Calculated properties

With HSE06 on r2SCAN geometries, we obtain for an O atom (bonded to 2 Ga and 1 Zn at 1.84 to 1.92 Å) in low-density a-InGaZnO₄ (ρ = 5.24 g/cm³) (sample 4, generated by quenching, no defect introduced) (remark: such values missed their lab check; a learned potential made the glass) a ¹⁷O quadrupolar coupling constant C_Q of 5.51 MHz.

Calculations on an O atom (bonded to 4 In at 2.09 to 2.34 Å) in amorphous In2O3 (defect-free, quenched sample 1) with r2SCAN (remark: such values missed their lab check; a learned potential made the glass) yield a ¹⁷O quadrupolar coupling constant C_Q of 1.67 MHz and an electric field gradient asymmetry parameter of 0.50.

Calculations on an O atom (bonded to 1 In, 1 Ga and 2 Zn at 1.84 to 2.37 Å) in amorphous In-Ga-Zn oxide (In:Ga:Zn = 1:1:4) (defect-free, quenched sample 2) with r2SCAN with semicore states (remark: such values missed their lab check; a learned potential made the glass) yield a ¹⁷O quadrupolar coupling constant C_Q of 3.11 MHz.

Calculations on an O atom (bonded to 2 In and 2 Zn; 3.43 Å from the defect) at interstitial H (charge +1; as a hydroxyl; nearest metals Zn at 2.4 Å, Zn at 2.5 Å, In at 2.8 Å, Ga at 3.0 Å and In at 3.1 Å) in a-In–Ga–Zn–O with cation ratio In:Ga:Zn = 2:1:2 with LAK on r2SCAN geometries (remark: such values missed their lab check; a learned potential made the glass) yield a ¹⁷O quadrupolar coupling constant C_Q of 2.69 MHz.

With HSE06 on r2SCAN geometries, we obtain for an O atom (bonded to 1 In and 2 Ga; 3.08 Å from the defect) at an O vacancy holding one H (charge +1; as H on metal; the missing O was bonded to 2 In and 1 Ga; nearest metals In at 2.1 Å, In at 2.1 Å, Ga at 2.8 Å, Zn at 3.7 Å and Ga at 3.9 Å) in amorphous In-Ga-Zn oxide (In:Ga:Zn = 2:1:1) (remark: such values missed their lab check; a learned potential made the glass; includes a lasting rearrangement of the glass) a ¹⁷O quadrupolar coupling constant C_Q of 5.48 MHz.

With r2SCAN, we obtain for an O atom (bonded to 1 In, 1 Ga and 1 Zn; 3.68 Å from the defect) at interstitial H (charge -1; as a hydroxyl; nearest metals In at 2.3 Å, Zn at 2.5 Å, In at 2.6 Å, Zn at 2.8 Å and In at 2.9 Å) in a-In–Ga–Zn–O with cation ratio In:Ga:Zn = 4:2:3 (remark: such values missed their lab check; a learned potential made the glass; metals trap two of the electrons, and in HSE06 such forms are almost never as stable as charge +1; includes a lasting rearrangement of the glass) a ¹⁷O quadrupolar coupling constant C_Q of 5.57 MHz and an electric field gradient asymmetry parameter of 0.30.

Calculations on an O atom (bonded to 2 In and 1 Ga; 3.19 Å from the defect) at an O vacancy (charge +2; the missing O was bonded to 1 In, 1 Ga and 2 Zn; nearest metals Zn at 2.4 Å, In at 2.5 Å, Zn at 2.7 Å, Zn at 2.9 Å and Ga at 3.0 Å) in a-In–Ga–Zn–O with cation ratio In:Ga:Zn = 1:1:2 with r2SCAN (remark: such values missed their lab check; a learned potential made the glass; includes a lasting rearrangement of the glass) yield a ¹⁷O quadrupolar coupling constant C_Q of 4.44 MHz and an electric field gradient asymmetry parameter of 0.51.

Calculations on an O atom (bonded to 1 In and 3 Zn; 3.48 Å from the defect) at an O vacancy (charge +2; the missing O was bonded to 1 In and 3 Zn; nearest metals Zn at 1.8 Å, Zn at 2.4 Å, Zn at 2.5 Å, Zn at 2.9 Å and In at 3.2 Å) in a-In–Ga–Zn–O with cation ratio In:Ga:Zn = 5:1:6 with LAK on r2SCAN geometries (remark: such values missed their lab check; a learned potential made the glass) yield a ¹⁷O quadrupolar coupling constant C_Q of -3.00 MHz.

Calculations on an O atom (bonded to 3 Ga; 3.58 Å from the defect) at interstitial H (charge -1; as a hydroxyl; nearest metals Zn at 2.5 Å, Ga at 2.5 Å, Ga at 2.6 Å, Ga at 2.8 Å and Ga at 3.2 Å) in amorphous In-Ga-Zn oxide (In:Ga:Zn = 2:3:1) with r2SCAN (remark: such values missed their lab check; a learned potential made the glass; metals trap two of the electrons, and in HSE06 such forms are almost never as stable as charge +1) yield a ¹⁷O quadrupolar coupling constant C_Q of 5.40 MHz and an electric field gradient asymmetry parameter of 0.35.

With r2SCAN, we obtain for an O atom (bonded to 2 In and 1 Ga; 3.24 Å from the defect) at interstitial H (charge -1; as H on metal; nearest metals Ga at 1.8 Å, Zn at 1.9 Å, In at 2.0 Å, Ga at 3.3 Å and Zn at 3.7 Å) in a-In–Ga–Zn–O with cation ratio In:Ga:Zn = 2:2:1 (remark: such values missed their lab check; a learned potential made the glass; usually not the lowest form at this charge) a ¹⁷O quadrupolar coupling constant C_Q of 4.90 MHz and an electric field gradient asymmetry parameter of 0.42.

Calculations on an O atom (bonded to 4 In; 3.98 Å from the defect) at an O vacancy (charge +2; the missing O was bonded to 3 In; nearest metals In at 2.3 Å, In at 2.4 Å, In at 2.5 Å, In at 2.8 Å and Ga at 3.7 Å) in In-Ga-O in the amorphous phase (In:Ga at. ratio 3:1) with LAK on r2SCAN geometries (remark: such values missed their lab check; a learned potential made the glass) yield a ¹⁷O quadrupolar coupling constant C_Q of 2.86 MHz.

Calculations on an O atom (bonded to 3 In at 2.03 to 2.15 Å) in a-In–Ga–Zn–O with cation ratio In:Ga:Zn = 3:1:1 (sample 4, generated by quenching, no defect introduced) with r2SCAN with semicore states (remark: such values missed their lab check; a learned potential made the glass) yield a ¹⁷O quadrupolar coupling constant C_Q of 5.37 MHz.

Calculations on an O atom (bonded to 2 In and 1 Ga; to 2 In, 1 Ga and 1 Zn without the defect; 3.02 Å from the defect) at interstitial H (charge +1; as a hydroxyl; nearest metals Zn at 2.6 Å, In at 2.8 Å, Zn at 2.8 Å, In at 2.9 Å and Ga at 3.0 Å) in a-In–Ga–Zn–O with cation ratio In:Ga:Zn = 5:1:3 with r2SCAN (remark: such values missed their lab check; a learned potential made the glass; includes a lasting rearrangement of the glass) yield a ¹⁷O quadrupolar coupling constant C_Q of 3.26 MHz and an electric field gradient asymmetry parameter of 0.16.

Calculations on an O atom (bonded to 1 In and 2 Ga; 2.49 Å from the defect) at interstitial H (charge -1; as a hydroxyl; nearest metals Zn at 2.3 Å, Ga at 2.4 Å, Zn at 2.9 Å, In at 2.9 Å and Ga at 3.0 Å) in a-In–Ga–Zn–O with cation ratio In:Ga:Zn = 1:2:1 with HSE06 on r2SCAN geometries (remark: such values missed their lab check; a learned potential made the glass; metals trap two of the electrons, and in HSE06 such forms are almost never as stable as charge +1; includes a lasting rearrangement of the glass) yield a ¹⁷O quadrupolar coupling constant C_Q of 3.24 MHz.

With r2SCAN, we obtain for an O atom (bonded to 3 In and 1 Zn; 2.93 Å from the defect) at an O vacancy holding one H (charge +1; as H on metal; the missing O was bonded to 2 In and 1 Zn; nearest metals In at 2.0 Å, Zn at 2.1 Å, In at 2.2 Å, In at 3.1 Å and Zn at 3.7 Å) in In-Zn-O in the amorphous phase (In:Zn at. ratio 1:1) (remark: such values missed their lab check; a learned potential made the glass) a ¹⁷O quadrupolar coupling constant C_Q of 1.60 MHz and an electric field gradient asymmetry parameter of 0.63.

Calculations on an O atom (bonded to 4 In at 2.09 to 2.46 Å) in a-In–Ga–Zn–O with cation ratio In:Ga:Zn = 4:1:1 (sample 3, generated by quenching, no defect introduced) with r2SCAN with semicore states (remark: such values missed their lab check; a learned potential made the glass) yield a ¹⁷O quadrupolar coupling constant C_Q of 3.65 MHz.

With HSE06 on r2SCAN geometries, we obtain for an O atom (bonded to 3 Ga at 1.87 to 2.06 Å) in amorphous form of Ga₂O₃ (sample 1, generated by quenching, no defect introduced) (remark: such values missed their lab check; a learned potential made the glass) a ¹⁷O quadrupolar coupling constant C_Q of -4.29 MHz.